Calculated properties

1. Si2GeN4 (P2_1/m), uniaxially strained by +2% along [100], zero transverse strain: HSE06@PBE computed VBM–CBM gap 5.2 eV
2. cubic perovskite BaRuO3 (Pm-3m): revPBE spin polarization near the Fermi level -0.25 %
3. AgSn2AsBr2 (P-6m2): PBEsol V/N 26 Å³ per atom
4. CoPt2Cu (P-6m2): PET-OMat-S (machine-learned potential) bulk elastic modulus 199 GPa
5. Hf3S4Se2, freestanding sheet, +1% in-plane uniaxial strain perpendicular to the shortest lattice vector, other dimensions fixed: PBE CBM depth below vacuum 5.0 eV
6. BiFeO3 (R3c), under biaxial strain of +1% in the (0001) plane, other dimensions fixed: WC (remark: not the ground state) magnetic moment 0.7 Bohr magnetons per atom [lab value: BiFeO3 (perovskite): saturation moment per atom = 0.01 μB (in a saturating field, 5 K, weak ferromagnetism of canted antiferromagnet, epitaxial film, SQUID magnetometry)]
7. Mn3SbF12 (Im-3m): PBE+U unit-cell parameter a 8.142 Å
8. LiTiCo6C2 (P4/mmm): r2SCAN (remark: doubtful) formation energy 0.0 eV per atom